DFT results

HSE06 ΔSCF on r²SCAN geometries run on a-InGaZnO4 (low density, 5.24 g/cc), Zn atom (with a share of the trapped electrons; neighbours O at 1.94, 1.97 and 2.12 Å; nearest metal Ga at 2.47 Å; 1.73 Å from the defect) at an O vacancy holding one H (charge -1; as H on metal; the missing O was bonded to 1 In, 1 Ga and 1 Zn; nearest metals Ga at 1.5 Å, Zn at 1.7 Å, In at 2.3 Å, Zn at 3.0 Å and Zn at 3.3 Å) (remark: not checked against measurements; a learned potential made the glass; it may ionize in a larger cell; metals trap two of the electrons, and in HSE06 such forms are almost never as stable as charge +1; without the cell's charged background, about 0.2 eV higher per unit of positive charge) finished: ΔBE(Zn 2p) relative to the Zn mean in the defect-free film = -0.63 eV
one-shot HSE06 on r²SCAN+rVV10 orbitals and geometries run on a free-standing (100) film of 8 cation layers cut from tetragonal (P42/nmc) ZrO2, indexed on a 3.6 × 3.6 × 5.2 Å cell, 2×1 cell, bare (remark: this method missed its lab check; it may have no barrier to the lower form; only metastable; the k-mesh can miss a band edge) finished: IE from the bulk valence band edge (higher-E_vac face) = 9.07 eV, depth of the bulk valence band maximum below the lower of the two surface vacuum levels = 7.73 eV
DFT (r2SCAN) run on amorphous In-Ga-Zn-O (In:Ga:Zn = 2:1:3), O atom (bonded to 2 In and 2 Zn; 2.98 Å from the defect) at an O vacancy holding one H (charge +1; as H on metal; the missing O was bonded to 4 In; nearest metals In at 2.1 Å, In at 2.2 Å, In at 2.4 Å, In at 2.7 Å and Zn at 3.0 Å) (remark: not checked against measurements; a learned potential made the glass; without the cell's charged background, about 0.2 eV higher per unit of positive charge; with the core hole its sign may differ) finished: O 1s binding energy shift in the initial-state approximation, relative to the O mean in the pristine film = -0.20 eV, change in the atom's initial-state O 1s binding energy on introducing the defect = 0.05 eV
r²SCAN+rVV10 run on a 4-atom Zn cluster on bare θ-TaN(0001), ending in Ta, lowest form found, unreacted with the surface (remark: this method missed its lab check; a larger cell may hold a lower, longer shape; the program warned about an electronic state; the slab's magnetism may be an artefact) finished: energy per atom to break the cluster up completely into isolated adatoms on the surface = -0.04 eV, detachment energy of one atom to an isolated adatom = -0.10 eV, formation energy per atom relative to the bulk metal = -0.53 eV, binding energy per atom relative to free atoms (positive = bound) = 2.22 eV, ΔE of fission into supported clusters of size 2 and 2 = 0.02 eV
HSE06 on r²SCAN geometries run on bulk InP (F-43m) in which 3.12% of the indium sites are occupied by thallium (impurity density 6.1×10²⁰ cm⁻³), ordered doping with neutral centers, lattice parameters constrained to undoped r2SCAN+rVV10 values, excluding spin-orbit coupling (remark: not checked against measurements) finished: electron–dopant scattering potential (rms matrix element × cell volume) for states 0.93 Å⁻¹ apart and 0.90 eV from the band edge = 68 eV Å³
r²SCAN+rVV10 run on amorphous Si3N4 surface bearing 4.3 fluorine atoms and 4.3 NH groups per square nanometer, etch step (*N)2(*NH)SiF + H2O(g) → (*N)(*NH)SiF(OH) + *NH (H2O breaking the Si-N back bond (to *N)), 1.16 nm² slab cell, reaction at the Si with starting bonds of 1.59 Å to F and 1.69, 1.80 and 1.84 Å to N, of which the 1.84 Å one is cleaved (remark: its edge-sharing tetrahedra may be unusually reactive; one patch of a glass that a learned potential made; one site of one small amorphous model; the surface is metastable, as it has a lower form) finished: zero-point energy difference, product minus isolated reactants = 0.16 eV
optB88-vdW on rev-vdW-DF2 geometries run on bare Ir(111), ordered monolayer of the carboxylic acid C13H23F3O2 (R-COOH → RCOO* + ½ H2, R = 12,12,12-trifluorododecyl) (remark: this kind of calculation missed its lab check) finished: molecular areal density of lowest energy per molecule (candidates 3.14, 3.93 and 4.49) = 4.49 molecules/nm²
DFT (r2SCAN) run on Cu [Fm-3m], pair of substitutional Co and Mn atoms on the Cu sublattice, 108-site cell, d = 3.57 Å (sites 3.57 Å apart), 4 host neighbours in common, FM-aligned moments (remark: not checked against measurements; a lower filling of the d orbitals may be missing) finished: energy of the antiparallel-moment state relative to this magnetic state = 0.010 eV
r²SCAN+rVV10 on rescaled rev-vdW-DF2 geometries run on layer of atomic O on the Mo/Si-terminated tetragonal MoSi2(110) surface, O at a coverage of 9.3 × 10¹⁸ atoms m⁻² (remark: the same calculation in rev-vdW-DF2 missed its lab check on pure metals) finished: average binding energy per O with μ_O = E(H2O, g) − E(H2, g), negative if exothermic = -0.85 eV
HSE06 on r²SCAN geometries run on a-InZnO (In:Zn = 2:1), metal with a share of the trapped electrons at interstitial H (charge -1; with two electrons trapped on metals) (remark: such values missed their lab check; a learned potential made the glass; most sites may ionize in a larger cell; some sites aren't minima in HSE06; some sites include a lasting rearrangement of the glass; most sites are probably less stable than at charge +1) finished: average magnitude of C_Q(⁶⁷Zn) over 6 such Zn sites = 22.3 MHz, ⁶⁷Zn C_Q magnitude (min of 6 Zn sites) = 14.9 MHz, upper end of the range of ⁶⁷Zn C_Q magnitudes across 6 sites occupied by zinc = 31.7 MHz, ⁶⁷Zn C_Q magnitude std. dev. (1σ, 6 Zn sites) = 6.9 MHz
DD-r²SCAN run on wurtzite GaN, Ca–Zn complex (Ca_Ga–Zn_Ga), lowest-energy structure taken separately for each charge (remark: not checked against measurements) finished: minimum eigenvalue of the elastic dipole tensor P(q = -1), electron chemical potential at the VBM (positive for a defect that expands the host) = 14.2 eV, second-largest principal value of the elastic dipole tensor Pij at q = -1 with the Fermi level at the valence band edge (positive sign for expansion) = 17.2 eV, P1 in the -1 charge state for EF = Ev (elastic dipole principal values ordered P1 ≥ P2 ≥ P3, positive for dilatation of the crystal) = 17.6 eV
HSE06-D3(BJ)//r²SCAN+rVV10 run on a-SiO2 with 1.4 free OH/nm², reaction Si(OiPr)* + iPrOH(g) → Si(OiPr)2* + H* (on O) at a top Si atom (originally bonded to 4 O), 1.45 nm² surface cell (remark: not checked against measurements; a state may be metastable; another Si also takes a fifth neighbour, which the equation doesn't show; one patch of a glass that a learned potential made; the site is in a strained three-membered ring; the surface is metastable, as it has a lower form) finished: ΔE_rxn for the ligand-uptake step = -0.86 eV
PBEsol ΔSCF on r²SCAN+rVV10 geometries run on clean Co(0001), Hf atom (bonded to 4 F, and to 2 Co of the surface) of intact adsorbed HfF4, adsorbed at a surface density of 1.19 × 10¹⁴ per cm² (remark: its lab check passed, but had no case like this; its calibration, in a metal, may not carry over; less sure for a transition metal in a compound) finished: binding energy of the Hf 4f7/2 photoemission line (zero at the Fermi level, calibrated using one measured line) = 16.10 eV
r²SCAN on HSE06 geometries run on m-HfO2, Mg–Cu complex (Mg_Hf–Cu_i), charge 0, spin 1/2, about C1 symmetry, nucleus: Mg with 6 O at 2.01 to 2.33 Å and 1 Cu at 2.46 Å, part of the defect, 2.46 Å from the atom with the most spin (remark: the isotropic part lacks core polarization) finished: ²⁵Mg Fermi contact term a_iso = 0.86 MHz, ²⁵Mg axial hyperfine parameter b (A∥ = a + 2b) = -0.16 MHz
hybrid DFT (HSE06) run on O-site N near the a-Al2O3/a-InGa3Zn2O8 interface, d = 0.2 Å from interface 1 into a-InGa3Zn2O8, first shell 1 Al / 1 Ga / 1 Zn (remark: one site in one model; a nearby site is lower; a lower state of another sort isn't counted; includes a wider rearrangement of the stack; not converged with the cell's size; this method missed its lab check; includes rebonding) finished: vertical CTL (+4 → +3) referenced to the VBM of a-InGa3Zn2O8 = 3.04 eV, reorganization energy in the final charge state, q = +4 → +3 = 1.63 eV, offset ΔQ of the potential energy minima in the configuration coordinate diagram, +4/+3 = 8.5 amu^½ Å
DFT (r2SCAN) run on rock salt AlN with Ga on 4.17% of the cation sites and Gd on 4.17% of the cation sites, stress-free, one quasi-random Al44Ga2Gd2N48 cell (remark: not checked against measurements) finished: cell length a = 4.106 angstrom
r²SCAN+rVV10//rev-vdW-DF2 run on the reaction Ni(CH2CHCH2)(Cp)* → Ni(CH2CHCH)(Cp)* + H* on Al/Ni-terminated NiAl(110) precovered with 3.0 (Cp) per nm², 1.64 nm² cell (remark: the same calculation in rev-vdW-DF2 missed its lab check on clean surfaces' barriers; the barrier may be too high, as the path starts above the reactants' lowest state; the clean surface was searched harder than the layer; the clean surface's cell may differ in width) finished: ΔΔE_TS (covered − clean, each vs. gas phase) = 0.84 eV
DFT (r2SCAN) run on 4H-SiC [P6_3mc], As–S complex (As_Si–S_C), lowest-energy structure taken separately for each charge (remark: the pair may not be bound; its two charges lie on unlike sites or axes; not checked against measurements) finished: transition level ε(3+/2+) measured from the VBM = 0.88 eV, pressure dependence of the (+3/+2) level above EV, d(ET − EV)/dP = 9 meV/GPa, pressure coefficient of the depth of the (+3/+2) charge transition level below the conduction band edge = -6 meV/GPa
ωB97X-D3(BJ) run on gaseous Se(NEt2)(OH)⁺, doublet, cation of: (diethylamido)(hydroxo)selenium (remark: the ion is at best metastable) finished: stockholder (Hirshfeld) charge on Se = 0.49 e, net charge on the diethylamido moiety from Hirshfeld population analysis = 0.48 e, total Hirshfeld charge on the hydroxido ligand = 0.03 e, unpaired spin population on selenium from Hirshfeld analysis = 0.39, Hirshfeld spin population of the diethylamido group = 0.57, Hirshfeld fragment spin population ρ_spin of the hydroxo ligand = 0.04
HSE06 ΔSCF run on SiO2 on 4H-SiC(1-100), Si atom (bonded to 4 O at 1.58 to 1.84 Å; 3.2 Å from the defect's centre; 5.9 Å into the amorphous SiO2 from the other interface) at an O vacancy (charge +2; 4.6 Å into the amorphous SiO2 from the interface) in a stack (remark: atoms' shifts narrowly missed their lab check; one small model of the interface; atoms move off their sites; the frozen core made Si's shifts 12% too large in test molecules; includes this model's interface dipole; not converged with the cell's size) finished: Si 2p XPS peak shift toward higher binding energy relative to the mean line inside defect-free 4H-SiC = 4.80 eV
rev-vdW-DF2 run on SiH3SiH2SiH2* dissociation into SiH3SiH2* + SiH2* on the silicon-terminated (210) surface of HfSi (b < c < a setting) (remark: this method missed its lab check; an adsorbate has partly split; the saddle has no imaginary mode on a rigid slab) finished: Ea from the adsorbed reactant = 0.22 eV
r²SCAN+rVV10 with PBEsol's Born charges and ε∞ run on perovskite CaTiO3 with 4 Na for Ca and 4 Nb for Ti in 8 formula units, one quasi-random cell, stress-free, space group P1, pseudocubic axes a ≤ b ≤ c, single domain at 0 K and fixed strain (remark: this method missed its lab check; the perovskite cell's tilts and polarity may come from its cation order; the cell is polar, so this may be a frozen ferroelectric's response; its force constants are noisier than usual; r2SCAN+rVV10 overestimates undoped CaTiO3's permittivity) finished: minimum principal static relative permittivity = 102, second-largest principal static dielectric constant = 132, largest principal static dielectric constant = 163
r²SCAN with semicore states run on amorphous In-Ga-Zn-O (In:Ga:Zn = 1:1:2), Zn atom (bonded to 4 O at 1.91 to 2.06 Å) (the lower in coupling of 2 such), pristine, quenched model 7 (remark: such values missed their lab check; a learned potential made the glass; the sign means little, as η is near 1) finished: zinc-67 quadrupolar coupling C_Q = 21.0 MHz
DFT (r2SCAN) run on a-GaZnO (Ga:Zn = 1:1), O atom (bonded to 2 Ga and 1 Zn; 2.28 Å from the defect) at an O vacancy (charge +2; the missing O was bonded to 1 Ga and 2 Zn; nearest metals Zn at 1.9 Å, Ga at 2.4 Å, Zn at 2.4 Å, Ga at 2.7 Å and Zn at 2.8 Å) (remark: not checked against measurements; a learned potential made the glass; without the cell's charged background, about 0.2 eV higher per unit of positive charge; with the core hole its sign may differ) finished: O 1s binding energy shift in the initial-state approximation, relative to the O mean in the pristine film = -0.28 eV, change in the atom's initial-state O 1s binding energy on introducing the defect = 0.24 eV